Simulation summary

| compound | system | theory | remark | smallest-magnitude ⁹³Nb A-tensor eigenvalue [MHz] | principal component of A(⁹³Nb) with the second-largest absolute value [MHz] | ⁹³Nb HFC principal value (largest in magnitude) [MHz] | core spin-polarization correction to the Fermi-contact hyperfine parameter a_iso of ⁹³Nb [MHz] |
|---|---|---|---|---|---|---|---|
| m-hafnia | F_i–Nb_Hf center, charge +1, spin 1/2, about C1 symmetry, nucleus: Nb with 7 O at 1.90 to 2.28 Å, part of the defect, 3.88 Å from the atom with the most spin | HSE06 | transition-metal guests' couplings missed their lab check | 0.27 | 0.36 | 1.29 | 0.01 |